Calculated properties

r2SCAN predicts that ScRuGa3 [Pm-3m] has a density of states N(E) averaged over approximately E_F ± 0.4 eV of 0.337 states/eV per atom.
HSE06 predicts that Ir7Ga [Fm-3m] has a density of states N(E) averaged over approximately E_F ± 0.4 eV of 0.555 states/eV per atom.
HISS gives TaNbGe [Pnma] a density of states N(E) averaged over approximately E_F ± 0.4 eV of 0.270 states/eV per atom.
PBEsol gives Co4Ga [I4/m] a density of states N(E) averaged over approximately E_F ± 0.4 eV of 1.252 states/eV per atom, a degree of spin polarisation around E_F of -56.20 % and a maximum spin magnetic moment on a single atom of 1.322 Bohr magnetons.
HSE06 gives Ti substituting for Zr in ZrHg [P4/mmm] (1 in 16) (remark: doubtful) a density of states N(E) averaged over approximately E_F ± 0.4 eV of 0.599 states/eV per atom, a degree of spin polarisation around E_F of -3.33 % and a total spin magnetic moment of the cell of 4.144 Bohr magnetons.
MS0 gives ordered Pt2Ge0.5Si0.5 [P4/mmm] a density of states N(E) averaged over approximately E_F ± 0.4 eV of 0.264 states/eV per atom.
PBEsol+SOC gives Ti2Co3Ni4Al5 [P4mm] a density of states N(E) averaged over approximately E_F ± 0.4 eV of 0.707 states/eV per atom.
rVV10 predicts that neutral Cu_i in VCl3 (vanadium(III) chloride) [P-31m] (24-atom cell) has a density of states N(E) averaged over approximately E_F ± 0.4 eV of 0.601 states/eV per atom, a degree of spin polarisation around E_F of 99.59 %, a total spin magnetic moment of the cell of 13 Bohr magnetons and a maximum spin magnetic moment on a single atom of 1.895 Bohr magnetons.
HISS predicts that Sr2Zn3InAl4 [P-4m2] has a density of states N(E) averaged over approximately E_F ± 0.4 eV of 0.267 states/eV per atom.
PBEsol predicts that Mo_Mn (next to 4 Co and 4 Mn) in Mn2CoSn [F-43m] (1 in 16) (remark: doubtful: the cells may be in different spin or electronic states, so their differences needn't come from the stated change) has a density of states N(E) averaged over approximately E_F ± 0.4 eV of 0.861 states/eV per atom, a degree of spin polarisation around E_F of 39.27 %, a total spin magnetic moment of the cell of 23.06 Bohr magnetons and a maximum spin magnetic moment on a single atom of 3.060 Bohr magnetons.
PBEsol predicts that Cd substituting for Ga in HfZn3Ga3 [R-3m] (1 in 12) has a density of states N(E) averaged over approximately E_F ± 0.4 eV of 0.337 states/eV per atom.
optPBE-vdW gives Mo3VS6Se2 [P-6m2] a density of states N(E) averaged over approximately E_F ± 0.4 eV of 0.131 states/eV per atom, a degree of spin polarisation around E_F of -8.57 % and a maximum spin magnetic moment on a single atom of 0.905 Bohr magnetons.
HSE06 predicts that In3AsSb2 [P1] has a density of states N(E) averaged over approximately E_F ± 0.4 eV of 0.320 states/eV per atom.
HSE06 gives Ge_C (site 3 of 3) in Sn3Si4C3 [P1] (1 in 9) a density of states N(E) averaged over approximately E_F ± 0.4 eV of 0.108 states/eV per atom.
HSE06 predicts that Zr substituting for Ca in BaCaAu2 [P4/mmm] (1 in 8) has a density of states N(E) averaged over approximately E_F ± 0.4 eV of 0.603 states/eV per atom.
LDA predicts that La5Si2Sb [Fmmm] has a density of states N(E) averaged over approximately E_F ± 0.4 eV of 1.130 states/eV per atom.
PBEsol gives Te substituting for S (site 3 of 4) in In5S7 [C2/m] (1 in 21) a density of states N(E) averaged over approximately E_F ± 0.4 eV of 0.165 states/eV per atom.
PBEsol gives a neutral Cu-on-Ti antisite (next to 4 Cu and 8 Ti) in Ti3Cu [P4/mmm] (32-atom cell) (remark: doubtful: the average over energy may be far from the value at the Fermi level itself, and can even change the other way) a density of states N(E) averaged over approximately E_F ± 0.4 eV of 1.030 states/eV per atom.
HSE06 predicts that HfTiAl4 [F-43m] has a density of states N(E) averaged over approximately E_F ± 0.4 eV of 0.252 states/eV per atom.
WC predicts that Sr2ScCuO6 [Fm-3m] has a density of states N(E) averaged over approximately E_F ± 0.4 eV of 0.512 states/eV per atom.
HSE06 predicts that In_Mg in SrMg2PtGe [I4mm] (1 in 10) has a density of states N(E) averaged over approximately E_F ± 0.4 eV of 0.324 states/eV per atom.
HSE06 gives a neutral Pt vacancy (site 2 of 2) in Pt2Cu3Al4 [P2/m] (36-atom cell) a density of states N(E) averaged over approximately E_F ± 0.4 eV of 0.291 states/eV per atom.
r2SCAN gives neutral Cr_Pt in CrMn2Pt [P4/mmm] (32-atom cell) (remark: doubtful) a density of states N(E) averaged over approximately E_F ± 0.4 eV of 1.021 states/eV per atom, a degree of spin polarisation around E_F of 16.63 % and a maximum spin magnetic moment on a single atom of 3.947 Bohr magnetons.
PBEsol gives SrHfPt [P4/nmm] a density of states N(E) averaged over approximately E_F ± 0.4 eV of 0.886 states/eV per atom.